Simulation summary

compound  system  method  remark  E_form from bulk monoclinic P21/c and free molecular H2O at 0 K [meV per cation]
vacuum-separated ZrO2 (-101) slab containing 8 cation layers and constructed from the monoclinic structure (space group P21/c)  surface loading of 3 H2O for every 35 Å² of each face  one-shot HSE06 on r2SCAN+rVV10 orbitals and geometries  not checked against measurements  -58.1
free-standing (110) slab of tetragonal (P42/nmc) Hf0.5Zr0.5O2 with 6 cation layers  3.6 x 3.6 x 5.2 Å reference cell for hkl, interleaved Hf and Zr planes, top and bottom surfaces each with 2 H2O adsorbed per 26 Å² cell  PBEsol on r2SCAN+rVV10 geometries  not checked against measurements; it may have no barrier to the lower form; only metastable  21.5
a free-standing (-101) film of 8 cation layers cut from monoclinic (P21/c) HfO2  with 3 H2O taken up on each face per 35 Å² cell  PBEsol on r2SCAN+rVV10 geometries  not checked against measurements  -95.8